Computed values

According to DFT-r2SCAN, a nanosheet of In2AlGa3Se4S2 has a mean nearest-neighbour distance of 2.425 Å, an out-of-plane distance between the outermost atoms of 5.183 Å, a unit-cell edge length a of 3.797 Å, a unit-cell edge length b of 19.75 Å, an average nearest-neighbor distance around Ga (CN = 4) of 2.450 Å and an average nearest-neighbor distance around Al (CN = 4) of 2.419 Å.
At the DFT-PBE level, TiVO3 (R3c, No. 161) shows a unit-cell edge length a of 5.020 Å and a cell parameter along the c axis of 14.20 Å.
At the DFT (LDA) level, Sc8InGaAl2N12 (P-1) (remark: doubtful: it includes the strain energy of another functional's geometry) shows an E_f of -1.8 eV/atom.
At the DFT (LDA) level, ordered Cs2Na0.5Li0.5GaCl6 (R3m, No. 160) (remark: doubtful: it includes the strain energy of another functional's geometry) shows an alloy formation enthalpy from the R-3m parent compounds Cs2LiGaCl6 and Cs2NaGaCl6 of 0.382 meV atom⁻¹.